Within Boltzmann equation in PET-OMAD, on a structure that the potential relaxed and DFT didn't, rock-salt PbSe (temperature: 300) is found to have a mean width of the phonons, as a share of their frequency, at 300 K by the Boltzmann equation in a learned potential of 12.68 %.
Within Boltzmann equation in PET-OMat, on a structure that the potential relaxed and DFT didn't, Ge1 Ni1 O4 Zn1 (P4122) (temperature: 300) is found to have a mean width of the phonons, as a share of their frequency, at 300 K by the Boltzmann equation in a learned potential of 1.30 %, a share of the lattice thermal conductivity that is tunnelling between modes at 300 K by the Boltzmann equation in a learned potential of 3.00 %, a share of the heat-carrying phonons' scattering that is by four-phonon collisions at 300 K by the Boltzmann equation in a learned potential of 4.0 % and a free path beyond which half of the heat is carried at 300 K by the Boltzmann equation in a learned potential of 133.1 nm.
Ge1 K3 Te3 (P21/c) (temperature: 300) was studied in Boltzmann equation in PET-MAD, on a structure that the potential relaxed and DFT didn't, where its mean width of the phonons, as a share of their frequency, at 300 K by the Boltzmann equation in a learned potential equals 8.50 %.
the indium vanadium oxide In3VO6 (R-3) (temperature: 300) was studied in Boltzmann equation in PET-OMat, on a structure that the potential relaxed and DFT didn't, where its mean width of the phonons, as a share of their frequency, at 300 K by the Boltzmann equation in a learned potential equals 2.54 %, its share of the lattice thermal conductivity that is tunnelling between modes at 300 K by the Boltzmann equation in a learned potential equals 8.21 %, its share of the heat-carrying phonons' scattering that is by four-phonon collisions at 300 K by the Boltzmann equation in a learned potential equals 3.6 % and its free path beyond which half of the heat is carried at 300 K by the Boltzmann equation in a learned potential equals 61.9 nm.
Within Boltzmann equation in PET-MAD, on a structure that the potential relaxed and DFT didn't, the tin telluride Sn5Te6 (C2/m) (temperature: 300) is found to have a mean width of the phonons, as a share of their frequency, at 300 K by the Boltzmann equation in a learned potential of 3.20 %, a share of the heat-carrying phonons' scattering that is by four-phonon collisions at 300 K by the Boltzmann equation in a learned potential of 12.0 % and a free path beyond which half of the heat is carried at 300 K by the Boltzmann equation in a learned potential of 13.3 nm.
the magnesium aluminum chromium sulfide Mg2Al3CrS8 (R-3m) (temperature: 300) was studied in Boltzmann equation in PET-OMat, on a structure that the potential relaxed and DFT didn't, where its mean width of the phonons, as a share of their frequency, at 300 K by the Boltzmann equation in a learned potential equals 1.22 %, its share of the lattice thermal conductivity that is tunnelling between modes at 300 K by the Boltzmann equation in a learned potential equals 5.04 %, its share of the heat-carrying phonons' scattering that is by four-phonon collisions at 300 K by the Boltzmann equation in a learned potential equals 4.5 % and its free path beyond which half of the heat is carried at 300 K by the Boltzmann equation in a learned potential equals 66.9 nm.
La2InTe (Cmcm) (temperature: 300) was studied in Boltzmann equation in PET-MAD, on a structure that the potential relaxed and DFT didn't, where its mean width of the phonons, as a share of their frequency, at 300 K by the Boltzmann equation in a learned potential equals 0.85 %, its share of the lattice thermal conductivity that is tunnelling between modes at 300 K by the Boltzmann equation in a learned potential equals 2.21 %, its share of the heat-carrying phonons' scattering that is by four-phonon collisions at 300 K by the Boltzmann equation in a learned potential equals 11.4 % and its free path beyond which half of the heat is carried at 300 K by the Boltzmann equation in a learned potential equals 25.2 nm.
Within Boltzmann equation in PET-OMat, on a structure that the potential relaxed and DFT didn't, the titanium vanadium oxide Ti2VO5 (C2/c) (temperature: 300, grain: 50) is found to have a mean width of the phonons, as a share of their frequency, at 300 K by the Boltzmann equation in a learned potential of 2.65 %, a share of the lattice thermal conductivity that is tunnelling between modes at 300 K by the Boltzmann equation in a learned potential of 9.68 %, a share of the heat-carrying phonons' scattering that is by four-phonon collisions at 300 K by the Boltzmann equation in a learned potential of 6.3 % and a free path beyond which half of the heat is carried at 300 K by the Boltzmann equation in a learned potential of 34.5 nm.
the yttrium molybdenum oxide Y3MoO6 (R-3) (temperature: 300) was studied in Boltzmann equation in PET-OMat, on a structure that the potential relaxed and DFT didn't, where its mean width of the phonons, as a share of their frequency, at 300 K by the Boltzmann equation in a learned potential equals 1.30 %, its share of the lattice thermal conductivity that is tunnelling between modes at 300 K by the Boltzmann equation in a learned potential equals 4.00 %, its share of the heat-carrying phonons' scattering that is by four-phonon collisions at 300 K by the Boltzmann equation in a learned potential equals 3.0 % and its free path beyond which half of the heat is carried at 300 K by the Boltzmann equation in a learned potential equals 89.6 nm.
Cd2 F2 O4 S1 (C2/c) (temperature: 300) was studied in Boltzmann equation in PET-MAD, on a structure that the potential relaxed and DFT didn't, where its mean width of the phonons, as a share of their frequency, at 300 K by the Boltzmann equation in a learned potential equals 15.40 %.
Within Boltzmann equation in PET-OMAD, on a structure that the potential relaxed and DFT didn't, the bismuth telluride Bi10Te3 (R-3m) (temperature: 300) is found to have a mean width of the phonons, as a share of their frequency, at 300 K by the Boltzmann equation in a learned potential of 2.13 %, a share of the lattice thermal conductivity that is tunnelling between modes at 300 K by the Boltzmann equation in a learned potential of 12.57 %, a share of the heat-carrying phonons' scattering that is by four-phonon collisions at 300 K by the Boltzmann equation in a learned potential of 19.7 % and a free path beyond which half of the heat is carried at 300 K by the Boltzmann equation in a learned potential of 16.3 nm.
Within Boltzmann equation in PET-OMat, on a structure that the potential relaxed and DFT didn't, inverse spinel NiFe2O4 (Imma) (temperature: 300) is found to have a mean width of the phonons, as a share of their frequency, at 300 K by the Boltzmann equation in a learned potential of 1.29 %, a share of the lattice thermal conductivity that is tunnelling between modes at 300 K by the Boltzmann equation in a learned potential of 2.25 %, a share of the heat-carrying phonons' scattering that is by four-phonon collisions at 300 K by the Boltzmann equation in a learned potential of 3.9 % and a free path beyond which half of the heat is carried at 300 K by the Boltzmann equation in a learned potential of 123.9 nm.
Within Boltzmann equation in PET-OMat, on a structure that the potential relaxed and DFT didn't, Ca1 Cu1 O6 Se2 (C2/c) (temperature: 300) is found to have a mean width of the phonons, as a share of their frequency, at 300 K by the Boltzmann equation in a learned potential of 3.53 %, a share of the lattice thermal conductivity that is tunnelling between modes at 300 K by the Boltzmann equation in a learned potential of 16.94 %, a share of the heat-carrying phonons' scattering that is by four-phonon collisions at 300 K by the Boltzmann equation in a learned potential of 9.0 % and a free path beyond which half of the heat is carried at 300 K by the Boltzmann equation in a learned potential of 8.7 nm.
Ca4ZnO5 (I4) (temperature: 300) was studied in Boltzmann equation in PET-MAD, on a structure that the potential relaxed and DFT didn't, where its mean width of the phonons, as a share of their frequency, at 300 K by the Boltzmann equation in a learned potential equals 18.75 %.
Within Boltzmann equation in PET-OMat, on a structure that the potential relaxed and DFT didn't, Ba1 Mn1 O6 Te1 (P312) (temperature: 300) is found to have a mean width of the phonons, as a share of their frequency, at 300 K by the Boltzmann equation in a learned potential of 1.10 %, a share of the lattice thermal conductivity that is tunnelling between modes at 300 K by the Boltzmann equation in a learned potential of 3.00 %, a share of the heat-carrying phonons' scattering that is by four-phonon collisions at 300 K by the Boltzmann equation in a learned potential of 8.0 % and a free path beyond which half of the heat is carried at 300 K by the Boltzmann equation in a learned potential of 17.0 nm.
Within Boltzmann equation in PET-OMat, on a structure that the potential relaxed and DFT didn't, CuMnVO4 (Cmcm) (temperature: 300) is found to have a mean width of the phonons, as a share of their frequency, at 300 K by the Boltzmann equation in a learned potential of 26.19 %.
Within Boltzmann equation in PET-OMAD, on a structure that the potential relaxed and DFT didn't, β-AuSe (temperature: 300) is found to have a mean width of the phonons, as a share of their frequency, at 300 K by the Boltzmann equation in a learned potential of 0.97 %, a share of the lattice thermal conductivity that is tunnelling between modes at 300 K by the Boltzmann equation in a learned potential of 0.92 %, a share of the heat-carrying phonons' scattering that is by four-phonon collisions at 300 K by the Boltzmann equation in a learned potential of 16.0 % and a free path beyond which half of the heat is carried at 300 K by the Boltzmann equation in a learned potential of 19.8 nm.
Cr1 Cu1 O6 Sb1 (P42nm) (temperature: 300) was studied in Boltzmann equation in PET-OMat, on a structure that the potential relaxed and DFT didn't, where its mean width of the phonons, as a share of their frequency, at 300 K by the Boltzmann equation in a learned potential equals 1.51 %, its share of the lattice thermal conductivity that is tunnelling between modes at 300 K by the Boltzmann equation in a learned potential equals 3.37 %, its share of the heat-carrying phonons' scattering that is by four-phonon collisions at 300 K by the Boltzmann equation in a learned potential equals 4.1 % and its free path beyond which half of the heat is carried at 300 K by the Boltzmann equation in a learned potential equals 37.0 nm.
Within Boltzmann equation in PET-OMat, on a structure that the potential relaxed and DFT didn't, the barium copper indium fluoride BaCuInF7 (P21/c) (temperature: 300) is found to have a mean width of the phonons, as a share of their frequency, at 300 K by the Boltzmann equation in a learned potential of 10.28 %.
Within Boltzmann equation in PET-OMat, on a structure that the potential relaxed and DFT didn't, the scandium vanadium oxide Sc3VO6 (R-3) (temperature: 300) is found to have a mean width of the phonons, as a share of their frequency, at 300 K by the Boltzmann equation in a learned potential of 1.80 %, a share of the lattice thermal conductivity that is tunnelling between modes at 300 K by the Boltzmann equation in a learned potential of 8.48 %, a share of the heat-carrying phonons' scattering that is by four-phonon collisions at 300 K by the Boltzmann equation in a learned potential of 3.0 % and a free path beyond which half of the heat is carried at 300 K by the Boltzmann equation in a learned potential of 37.3 nm.
the potassium nickel oxide K3Ni2O4 (Cmcm) (temperature: 300) was studied in Boltzmann equation in PET-OMat, on a structure that the potential relaxed and DFT didn't, where its mean width of the phonons, as a share of their frequency, at 300 K by the Boltzmann equation in a learned potential equals 3.00 %, its share of the lattice thermal conductivity that is tunnelling between modes at 300 K by the Boltzmann equation in a learned potential equals 15.00 %, its share of the heat-carrying phonons' scattering that is by four-phonon collisions at 300 K by the Boltzmann equation in a learned potential equals 13.0 % and its free path beyond which half of the heat is carried at 300 K by the Boltzmann equation in a learned potential equals 6.3 nm.
Within Boltzmann equation in PET-OMat, on a structure that the potential relaxed and DFT didn't, the silver chromium oxide AgCrO4 (P-1) (temperature: 300) is found to have a mean width of the phonons, as a share of their frequency, at 300 K by the Boltzmann equation in a learned potential of 5.21 %, a share of the lattice thermal conductivity that is tunnelling between modes at 300 K by the Boltzmann equation in a learned potential of 15.34 %, a share of the heat-carrying phonons' scattering that is by four-phonon collisions at 300 K by the Boltzmann equation in a learned potential of 24.3 % and a free path beyond which half of the heat is carried at 300 K by the Boltzmann equation in a learned potential of 11.9 nm.
Within Boltzmann equation in PET-OMat, on a structure that the potential relaxed and DFT didn't, LiMnO2 (C2/m) (temperature: 300) is found to have a mean width of the phonons, as a share of their frequency, at 300 K by the Boltzmann equation in a learned potential of 18.31 %.
the silver iron tin selenide Ag2FeSnSe4 (I-42m) (temperature: 300) was studied in Boltzmann equation in PET-OMat, on a structure that the potential relaxed and DFT didn't, where its mean width of the phonons, as a share of their frequency, at 300 K by the Boltzmann equation in a learned potential equals 6.33 %, its share of the lattice thermal conductivity that is tunnelling between modes at 300 K by the Boltzmann equation in a learned potential equals 8.30 %, its share of the heat-carrying phonons' scattering that is by four-phonon collisions at 300 K by the Boltzmann equation in a learned potential equals 30.8 % and its free path beyond which half of the heat is carried at 300 K by the Boltzmann equation in a learned potential equals 50.0 nm.
Within Boltzmann equation in PET-OMat, on a structure that the potential relaxed and DFT didn't, the magnesium nickel oxide MgNi4O8 (R-3m) (temperature: 300) is found to have a mean width of the phonons, as a share of their frequency, at 300 K by the Boltzmann equation in a learned potential of 0.80 %, a share of the lattice thermal conductivity that is tunnelling between modes at 300 K by the Boltzmann equation in a learned potential of 2.00 %, a share of the heat-carrying phonons' scattering that is by four-phonon collisions at 300 K by the Boltzmann equation in a learned potential of 2.0 % and a free path beyond which half of the heat is carried at 300 K by the Boltzmann equation in a learned potential of 43.1 nm.
Within Boltzmann equation in PET-OMat, on a structure that the potential relaxed and DFT didn't, the bismuth copper iron oxide Bi2CuFeO6 (R3) (temperature: 300) is found to have a mean width of the phonons, as a share of their frequency, at 300 K by the Boltzmann equation in a learned potential of 4.74 %, a share of the lattice thermal conductivity that is tunnelling between modes at 300 K by the Boltzmann equation in a learned potential of 15.51 %, a share of the heat-carrying phonons' scattering that is by four-phonon collisions at 300 K by the Boltzmann equation in a learned potential of 6.3 % and a free path beyond which half of the heat is carried at 300 K by the Boltzmann equation in a learned potential of 34.4 nm.
the calcium titanium fluoride CaTiF6 (R-3) (temperature: 300) was studied in Boltzmann equation in PET-OMat, on a structure that the potential relaxed and DFT didn't, where its mean width of the phonons, as a share of their frequency, at 300 K by the Boltzmann equation in a learned potential equals 11.32 %.
Within Boltzmann equation in PET-MAD, on a structure that the potential relaxed and DFT didn't, ordered Mg0.2Hg0.8Te (I-4m2) (temperature: 300) is found to have a mean width of the phonons, as a share of their frequency, at 300 K by the Boltzmann equation in a learned potential of 5.09 %, a share of the lattice thermal conductivity that is tunnelling between modes at 300 K by the Boltzmann equation in a learned potential of 7.48 %, a share of the heat-carrying phonons' scattering that is by four-phonon collisions at 300 K by the Boltzmann equation in a learned potential of 40.2 % and a free path beyond which half of the heat is carried at 300 K by the Boltzmann equation in a learned potential of 61.8 nm.
the magnesium aluminum chromium sulfide Mg2AlCr3S8 (R-3m) (temperature: 300) was studied in Boltzmann equation in PET-OMat, on a structure that the potential relaxed and DFT didn't, where its mean width of the phonons, as a share of their frequency, at 300 K by the Boltzmann equation in a learned potential equals 0.77 %, its share of the lattice thermal conductivity that is tunnelling between modes at 300 K by the Boltzmann equation in a learned potential equals 3.00 %, its share of the heat-carrying phonons' scattering that is by four-phonon collisions at 300 K by the Boltzmann equation in a learned potential equals 4.9 % and its free path beyond which half of the heat is carried at 300 K by the Boltzmann equation in a learned potential equals 102.8 nm.
Within Boltzmann equation in PET-OMat, on a structure that the potential relaxed and DFT didn't, Cu3 H2 Mo2 O10 (P-1) (temperature: 300) is found to have a mean width of the phonons, as a share of their frequency, at 300 K by the Boltzmann equation in a learned potential of 5.69 %, a share of the lattice thermal conductivity that is tunnelling between modes at 300 K by the Boltzmann equation in a learned potential of 34.05 %, a share of the heat-carrying phonons' scattering that is by four-phonon collisions at 300 K by the Boltzmann equation in a learned potential of 22.8 % and a free path beyond which half of the heat is carried at 300 K by the Boltzmann equation in a learned potential of 4.9 nm.
Within Boltzmann equation in PET-OMat, on a structure that the potential relaxed and DFT didn't, the gadolinium rhenium oxide Gd2ReO5 (P4/n) (temperature: 300) is found to have a mean width of the phonons, as a share of their frequency, at 300 K by the Boltzmann equation in a learned potential of 3.39 %, a share of the lattice thermal conductivity that is tunnelling between modes at 300 K by the Boltzmann equation in a learned potential of 21.37 %, a share of the heat-carrying phonons' scattering that is by four-phonon collisions at 300 K by the Boltzmann equation in a learned potential of 7.9 % and a free path beyond which half of the heat is carried at 300 K by the Boltzmann equation in a learned potential of 15.2 nm.
alpha-MnMoO4 (temperature: 300) was studied in Boltzmann equation in PET-OMat, on a structure that the potential relaxed and DFT didn't, where its mean width of the phonons, as a share of their frequency, at 300 K by the Boltzmann equation in a learned potential equals 8.23 %.